{"compound": "In-Ga-Zn oxide (amorphous, 3:2:1 metal atomic ratio)", "system": "O atom (neighbours Ga at 1.88 Å (which has 4 O), Ga at 2.01 Å (5 O), In at 2.13 Å (5 O), In at 2.45 Å (5 O); 3.39 Å from the defect) at an O vacancy (charge 0; the missing O was bonded to 1 In, 1 Ga and 2 Zn; nearest metals In at 1.7 Å, Zn at 1.9 Å, Zn at 2.2 Å, Ga at 2.6 Å and In at 3.6 Å), 1 eV broadening, energy scale calibrated to ZnO's measured peak", "method": "r²SCAN with half a core hole", "remark": "not checked against measurements; a learned potential made the glass; includes a lasting rearrangement of the glass", "peak cross-section of the O K-edge absorption (1st of 4 peaks) [Mb]": 1.16, "peak cross-section of the O K-edge absorption (2nd of 4 peaks) [Mb]": 0.88, "peak cross-section of the O K-edge absorption (3rd of 4 peaks) [Mb]": 1.19, "peak cross-section of the O K-edge absorption (4th of 4 peaks) [Mb]": 0.41}
{"compound": "amorphous InGaZnO4 of low density (4.75 g/cm³)", "system": "O atom (neighbours Ga at 1.80 Å (which has 4 O), Ga at 1.86 Å (4 O), Ga at 2.27 Å (4 O); 2.59 Å from the defect) at an O vacancy (charge 0; the missing O was bonded to 2 In and 1 Ga; nearest metals Ga at 1.4 Å, In at 2.0 Å, In at 2.0 Å, Ga at 3.1 Å and Zn at 3.1 Å), 1 eV broadening, energy scale calibrated to ZnO's measured peak", "method": "r²SCAN with a full core hole", "remark": "not checked against measurements; a learned potential made the glass", "peak cross-section of the O K-edge absorption (1st of 2 peaks) [Mb]": 0.93, "peak cross-section of the O K-edge absorption (2nd of 2 peaks) [Mb]": 0.92}